compound	symmetry	case	functional	remark	substitution energy [eV]
ZrTi2Pt3Si3	P3m1, trigonal	Al_Si (site 1 of 3), substitution level 1/12	PBEsol	-	0.79
LaAu2ZnGa	I-4m2, tetragonal	Ni_Au, substitution level 1/10	r2SCAN+rVV10	doubtful: it includes the strain energy of another functional's geometry	0.51
WMoSSe3	Pmm2, orthorhombic	Cl_S, substitution level 1/8	HSE06+D3(BJ)	-	1.51
Na2HgSnSe4	I-4, tetragonal	Ga_Hg, substitution level 1/4	MACE-MPA-0 (machine-learned potential)	-	-0.86
CrMn2Co	Fm-3m, cubic	Ni_Co, substitution level 1/8	PBEsol	doubtful	0.22
Ti2Ta	P21/m, monoclinic	Nb_Ti (site 1 of 8), substitution level 1/32	r2SCAN+SOC	doubtful: it includes the strain energy of another functional's geometry	-0.03
In4Al3P4As3	Cm, monoclinic	Sb_P (site 3 of 4), substitution level 1/12	r2SCAN	-	0.99
Mg2LaSi2	P4/mmm, tetragonal	Zn_Si, substitution level 1/16	MACE-MPA-0 (machine-learned potential)	-	0.61
PdAuSn4	P4/mmm	Sb substituting for Sn, 1 in 16	r2SCAN+D3(BJ)	-	0.29
BiIn3Se6	P21/m	Sn substituting for In (site 2 of 3), 1 in 12	PBEsol	-	0.59
Cd3Zn5Se4Te4	R3m	As substituting for Se (site 4 of 4), 1 in 12	r2SCAN	-	1.77
MgPb2Sn2S5	R3m, rhombohedral	As_S (site 3 of 5), substitution level 1/15	HSE06	doubtful: it includes the strain energy of another functional's geometry	1.68